{"compound": "8H-SiC", "method": "DFT-HSE06", "lattice thermal conductivity in its best direction at 300 K by the Boltzmann equation in HSE06 [W/(m K)]": 432.98, "rise in the lattice thermal conductivity in HSE06 at 300 K with one isotope of each element [%]": 13.9}
{"compound": "Mg₃Se₂S", "space_group": "Cc, No. 9", "method": "DFT-HSE06", "lattice thermal conductivity in its best direction at 300 K by the Boltzmann equation in HSE06 [W/(m K)]": 13.52}
{"compound": "kesterite Ag₂ZnGeS₄", "space_group": "I-4, No. 82", "system": "temperature: 300", "method": "DFT-HSE06", "lattice thermal conductivity in its best direction at 300 K by the Boltzmann equation in HSE06 [W/(m K)]": 1.14, "mean lattice thermal conductivity with one isotope of each element at 300 K by the Boltzmann equation in HSE06 [W/(m K)]": 1.11, "share of the heat-carrying phonons' scattering that is by four-phonon collisions at 300 K by the Boltzmann equation in HSE06 [%]": 28.9, "free path beyond which half of the heat is carried at 300 K by the Boltzmann equation in HSE06 [nm]": 32.5, "lattice thermal conductivity along a at 300 K by the Boltzmann equation in HSE06 [W/(m K)]": 1.14, "lattice thermal conductivity along b at 300 K by the Boltzmann equation in HSE06 [W/(m K)]": 1.14}
{"compound": "scheelite HfGeO₄", "method": "DFT-HSE06", "lattice thermal conductivity in its best direction at 300 K by the Boltzmann equation in HSE06 [W/(m K)]": 13.75, "rise in the lattice thermal conductivity in HSE06 at 300 K with one isotope of each element [%]": 0.96}
{"compound": "GaAlAsP", "space_group": "R3m", "method": "DFT-HSE06", "lattice thermal conductivity in its best direction at 300 K by the Boltzmann equation in HSE06 [W/(m K)]": 53.29}
{"compound": "Ba4Hf3O10", "space_group": "I4/mmm", "system": "temperature: 300", "method": "DFT-HSE06", "lattice thermal conductivity in its best direction at 300 K by the Boltzmann equation in HSE06 [W/(m K)]": 4.60, "mean lattice thermal conductivity with one isotope of each element at 300 K by the Boltzmann equation in HSE06 [W/(m K)]": 3.89, "share of the heat-carrying phonons' scattering that is by four-phonon collisions at 300 K by the Boltzmann equation in HSE06 [%]": 18.2, "free path beyond which half of the heat is carried at 300 K by the Boltzmann equation in HSE06 [nm]": 8.9, "lattice thermal conductivity along a at 300 K by the Boltzmann equation in HSE06 [W/(m K)]": 4.60, "lattice thermal conductivity along b at 300 K by the Boltzmann equation in HSE06 [W/(m K)]": 4.60}
{"compound": "Bi2Ti4O11", "space_group": "C2/c", "method": "DFT-HSE06", "lattice thermal conductivity in its best direction at 300 K by the Boltzmann equation in HSE06 [W/(m K)]": 3.24}
{"compound": "Hf₂N₂S", "space_group": "Immm, No. 71", "method": "DFT-HSE06", "lattice thermal conductivity in its best direction at 300 K by the Boltzmann equation in HSE06 [W/(m K)]": 20.23}